DFT results

| Compound | Symmetry | Theory | Result |
|---|---|---|---|
| PtAg | Pmmn, orthorhombic | r²SCAN | mean Bader basin volume (Pt) 17.5 Å³; mean Bader basin volume (Ag) 14.9 Å³ |
| Zr(BH4)4 | P-43m | r2SCAN+rVV10 | mean Bader basin volume (Zr) 11.2 Å³; mean Bader basin volume (B) 4.0 Å³; mean Bader basin volume (H) 10.3 Å³ |
| LiNb₂OTe₄Cl₁₀ | P1, triclinic | r2SCAN+rVV10 | mean Bader basin volume (Li) 3.6 Å³; mean Bader basin volume (Nb) 10.6 Å³; mean Bader basin volume (O) 14.3 Å³; mean Bader basin volume (Te) 36.1 Å³; mean Bader basin volume (Cl) 29.2 Å³ |
| La2NiAs2 | P63/mmc | r²SCAN | mean Bader basin volume (La) 22.2 Å³; mean Bader basin volume (Ni) 16.5 Å³; mean Bader basin volume (As) 29.7 Å³ |
| Sr₂NiPt₃Al₄ | P4̄m2, tetragonal | r²SCAN | mean Bader basin volume (Sr) 17.6 Å³; mean Bader basin volume (Ni) 20.5 Å³; mean Bader basin volume (Pt) 34.6 Å³; mean Bader basin volume (Al) 8.4 Å³ |
| C₁₆H₁₂ClNOS | P1̄, triclinic | r2SCAN+rVV10 | mean Bader basin volume (C) 10.5 Å³; mean Bader basin volume (H) 6.1 Å³; mean Bader basin volume (O) 16.7 Å³; mean Bader basin volume (N) 14.1 Å³; mean Bader basin volume (S) 25.0 Å³; mean Bader basin volume (Cl) 30.7 Å³ |
| BaPd₂SnBi | P2₁/m, monoclinic | r2SCAN+rVV10 | mean Bader basin volume (Ba) 26.3 Å³; mean Bader basin volume (Pd) 23.6 Å³; mean Bader basin volume (Sn) 24.0 Å³; mean Bader basin volume (Bi) 28.1 Å³ |
| Nd3B2N4 | Immm | r²SCAN | mean Bader basin volume (Nd) 17.3 Å³; mean Bader basin volume (B) 5.3 Å³; mean Bader basin volume (N) 14.6 Å³ |
| La₂Pd₂Pt₄P | I4/mmm, tetragonal | r²SCAN | mean Bader basin volume (La) 18.8 Å³; mean Bader basin volume (Pd) 17.9 Å³; mean Bader basin volume (Pt) 21.0 Å³; mean Bader basin volume (P) 12.3 Å³ |
| MgNbZn₆ | P4/mmm, tetragonal | r²SCAN | mean Bader basin volume (Mg) 5.7 Å³; mean Bader basin volume (Nb) 16.0 Å³; mean Bader basin volume (Zn) 16.7 Å³ |
| AgSbH₂F₈ | P1̄, triclinic | r2SCAN+rVV10 | mean Bader basin volume (Ag) 20.1 Å³; mean Bader basin volume (Sb) 8.1 Å³; mean Bader basin volume (H) 1.1 Å³; mean Bader basin volume (F) 14.8 Å³ |
| V₈Mn | I4/mmm, tetragonal | r²SCAN | mean Bader basin volume (V) 12.7 Å³; mean Bader basin volume (Mn) 15.0 Å³ |
| Y₅ScZn₆ | Cmmm, orthorhombic | r²SCAN | mean Bader basin volume (Y) 17.4 Å³; mean Bader basin volume (Sc) 13.3 Å³; mean Bader basin volume (Zn) 27.2 Å³ |
| YbPdF₄ | I4/mcm, tetragonal | r²SCAN | mean Bader basin volume (Yb) 12.0 Å³; mean Bader basin volume (Pd) 19.9 Å³; mean Bader basin volume (F) 12.5 Å³ |
| Sr2Pd3AuGe4 | P-4m2 | r²SCAN | mean Bader basin volume (Sr) 18.2 Å³; mean Bader basin volume (Pd) 21.6 Å³; mean Bader basin volume (Au) 23.8 Å³; mean Bader basin volume (Ge) 19.1 Å³ |
| Y₄BCl₅ | C2/m, monoclinic | r2SCAN+rVV10 | mean Bader basin volume (Y) 15.9 Å³; mean Bader basin volume (B) 24.4 Å³; mean Bader basin volume (Cl) 30.3 Å³ |